DFT results

PBEsol run on SnPbLi2S2Se2 (C2, monoclinic) finished: computed maximum bandgap in the neighbourhood of the Fermi energy = 1.640 eV, computed energy of the lowest unoccupied state relative to the highest occupied state = 1.640 eV